BEEF-vdW run on RhSBr (space group P3m1) finished: bulk modulus B = 27 GPa
DFT-HSE06 run on Sr₂Ag₂PSb (space group P6̄m2), at 1 GPa (remark: doubtful) finished: calculated band gap = 0.35 eV
DFT-PBEsol run on ZrTi6Sn4 (space group R-3m), +2% biaxial strain in the (0001) plane, other dimensions held finished: electronic DOS in a window of about ±0.4 eV centered on the Fermi energy = 1.096 states/eV per atom, energy relative to the unstrained structure = 11.84 meV/atom, avg. in-plane stress (+ = tension) = 5.006 GPa
PET-OMat-S (machine-learned potential) run on In2Al3As3Sb2 (space group Imm2), +1.5% biaxial strain in the (001) plane finished: energy relative to the unstrained structure = 2.851 meV/atom, avg. in-plane stress (+ = tension) = 1.059 GPa
DFT-r2SCAN run on Zn₈SeTe₇ (space group Pmm2) finished: atomic volume = 27.8 Å³ per atom
SevenNet-0 (machine-learned potential) run on BaOsF₆ (space group R3̄m) finished: bulk modulus B = 48 GPa
r2SCAN+rVV10 run on TlCrO₂Cl₂ (space group Pmm2), antiferromagnetic order between adjacent (100) planes finished: density ρ = 5.482 g/cm^3, average nearest-neighbor distance ⟨dNN⟩ = 2.196 Å
LDA+SOC run on Pt5AgSi (space group P4/mmm) finished: enthalpy of formation = -0.25 eV atom⁻¹